r²SCAN+rVV10 on r²SCAN geometries predicts that (100) cleavage through a layer of substitutional Hf on Mo sites in molybdenum (space group Im3̄m) (Hf areal density 2.52 nm⁻², i.e. 1 per 4 in-plane primitive cells, uncharged cell, interlayer spacing 1.58 Å at the cut) (remark: not checked against measurements; r2SCAN probably overstates the clean faces' magnetism) has a relaxed work of separation (both faces together) of 7.22 J/m².